Calculated properties

Ti2CSn MAX phase, +2% uniaxial strain along [0001] / DFT (LDA) / average DOS within approximately ±0.2 eV of the Fermi level: 0.473 states/eV per atom / energy relative to the unstrained structure: 4.207 meV atom⁻¹ / uniaxial stress (tension positive): 4.734 GPa